Computed values

We ran r2SCAN+rVV10 on Tl5Te2Cl (space group No. 140) and found that its mean Bader basin volume (Tl) is 29.8 Å³, its mean Bader basin volume (Te) is 37.9 Å³ and its mean Bader basin volume (Cl) is 31.5 Å³.
When Fr2PuF6 (space group No. 164) is calculated with DFT (r2SCAN), the calculated band gap is 1.59 eV.
When CsZnScS3 (space group No. 63) is calculated with r2SCAN+rVV10, the electron density of states mass is 3.0 m_e, the effective density of conduction states at 300 K is 1.3e+20 per cm³, the distance to the next conduction band is 0.09 eV, the hole mass is 0.77 m_e, the hole density of states mass is 1.4 m_e and the effective density of valence states at 300 K is 4e+19 per cm³.
We ran r2SCAN+rVV10 on NpNBr (space group No. 166) and found that its distance to the next valence band of its spin is 0.00 eV.